compound  symmetry  theory  result
LiSrGaP2  C2/m  r2SCAN  hole effective mass along b 0.26 m_e; mh at 8° to [001] 0.66 m_e; hole eff. mass (8° from bc-plane normal) 0.96 m_e
RbZn4P3  P4/mmm  r2SCAN  mh* (ab plane) 0.45 m_e; effective hole mass along the crystallographic c axis 11 m_e
trigonal CsMo₃I₃Cl₄  P3̄1c, No. 163  r2SCAN+U+rVV10  mh* (ab plane) 9.0 m_e; effective hole mass along the crystallographic c axis 4.3 m_e
monoclinic BaLaF₅  C2/c, No. 15  r2SCAN  hole eff. mass (11° from bc-plane normal) 2.7 m_e; mh at 11° to [001] 6.9 m_e; hole effective mass along b 18 m_e
monoclinic MnSb₂S₄  C2/m, No. 12  r2SCAN+rVV10  mh at 7° to [100] 0.66 m_e; hole effective mass along b 0.83 m_e; hole effective mass at 7° from the c* axis 4.5 m_e
Rb3OsH7  Fmm2  r2SCAN  hole effective mass along b 14 m_e; mh* along a 39 m_e; effective hole mass along the crystallographic c axis 43 m_e
tetragonal BaMg₂H₆  P4/mmm, No. 123  r2SCAN  mh* (ab plane) 0.51 m_e; effective hole mass along the crystallographic c axis 5.4 m_e
monoclinic C₅H₃N₂S₂  P2₁, No. 4  r2SCAN+rVV10  mh at 9° to [100] 0.61 m_e; hole effective mass at 9° from the c* axis 5.5 m_e; hole effective mass along b 22 m_e
christelite (Cu₂Zn₃(SO₄)₂(OH)₆·4H₂O)  -  r2SCAN  effective hole mass 3° away from the [11̄0] direction 2.6 m_e; effective hole mass 13° away from the [110] direction 7.4 m_e
orthorhombic Nd₃TaO₇  Cmcm, No. 63  r2SCAN  mh* along a 0.98 m_e; hole effective mass along b 3.4 m_e; effective hole mass along the crystallographic c axis 3.8 m_e
monoclinic Ca₂AcPaSb₄  P2/m, No. 10  r2SCAN+rVV10  effective hole mass 7° away from the [101] direction 0.20 m_e; hole effective mass along b 0.95 m_e; effective hole mass 9° away from the [101̄] direction 2.5 m_e
tetragonal Mg₂SnS₄  P4₁22, No. 91  r2SCAN  mh* (ab plane) 1.6 m_e; effective hole mass along the crystallographic c axis 1.5 m_e